1. WMoS4, sheet, +2.25% biaxial strain in its plane: PET-OMat-S (machine-learned potential) total energy per atom referenced to zero strain 13.95 meV per atom, average in-plane stress (tensile positive) 3.292 N/m